Computed values

Compound & Symmetry & System & Method & Remark & Result \\
\hline
MnSc$_{2}$Ge$_{2}$ & P4/mbm & - & PBEsol+DMFT & not the ground state & largest long-lived d-shell local moment in the paramagnetic state 3.194 μ_B; max. instantaneous d moment 3.417 μ_B \\
GaCo$_{2}$Fe & Fm-3m & substitutional In on the Fe site, 1 out of 8 & r²SCAN+rVV10 & - & energy of substitution 1.90 eV \\
TlAlNi$_{3}$Y & Imma & - & HSE06 & - & mean density of states in a window of roughly ±0.4 eV centred on E$_{F}$ 0.552 states/eV per atom \\
Ni$_{2}$Mo & I4/mmm & (001) surface, thickness t = 16.1 Å & r2SCAN & - & surface energy σ 2.37 J m-2 \\
InScS$_{2}$ & - & slab model of the (11-20) surface, ~7 Å thick, indexed on the ordered crystal's axes, outermost S replaced by Te & mTASK & - & ionization potential 4.66 eV \\
AuSn3Sb & P21/c & - & PBEsol & without LO-TO splitting & maximum zone-center phonon frequency (no LO-TO splitting) 157 cm-1 \\
VTe$_{2}$H & R3m & substitutional Nb on the vanadium site, 1 out of 13 & PET-OMAD-S+D3(BJ) (machine-learned potential) & - & energy of substitution -0.67 eV \\
Bi$_{2}$Pd$_{2}$Sr & P-1 & substitutional Sb on the Bi site (5-fold site), 1 out of 12 & HSE06 & - & energy of substitution -0.56 eV \\
Nb5Ru3 & P4/mmm & (110) surface, 4.5 Å film & HSE06 & - & mean density of states in a window of roughly ±0.2 eV centred on E$_{F}$ 0.805 states/eV per atom \\
RuLaBa$_{2}$O$_{6}$ & R-3 & neutral vacant Ba site, cell size N$_{atoms}$ = 30 & r²SCAN+D3(BJ) & not the ground state & total spin magnetic moment of the cell 7 μ_B; largest single-site spin moment (m$_{max}$) 1.711 μ_B \\
InAu$_{2}$Ba & R-3m & substitutional Sr on the Ba site, 1 out of 8 & SG4 & doubtful: it includes the strain energy of another functional's geometry & energy of substitution 0.06 eV \\
InCuY$_{4}$ & P2$_{1}$/m & - & r²SCAN+SOC & - & mean density of states in a window of roughly ±0.4 eV centred on E$_{F}$ 0.868 states/eV per atom \\